First-principles data

compound, space group, case, theory, result
kesterite Cu2ZnSnSe4, I-4, "Co substituting for Sn, 1 in 5", r2SCAN, length of lattice vector a 5.658 Å; cell parameter along the c axis 11.33 Å; average of the 4 shortest interatomic distances from the doping site 2.385 Å; ΔV/V (per-atom volumes) -1.902 %
NbPtCu4, "F-43m, No. 216", "Cu-site Zn, sublattice concentration 1/16", r2SCAN+SOC, "near-Fermi-level density of states (DOS, window half-width ≈ 0.4 eV) 0.448 states/eV per atom"